First-principles data

gas-phase dissociative ionization e⁻ + Nb(iPr)F4 → Nb(iPr)F3⁺ + F + 2 e⁻
functional: r2SCAN-D4//ωB97X-D3(BJ)
remark: not checked against measurements
reaction threshold energy from thermochemistry at 0 K: 12.51 eV

the gas-phase ion-pair formation e⁻ + PMe2(NEtMe) → PMe2⁻ + NEtMe⁺ (rearranged) + e⁻
functional: CCSD(T)//ωB97X-D3(BJ)
remark: not checked against measurements
reaction threshold energy from thermochemistry at 0 K: 7.58 eV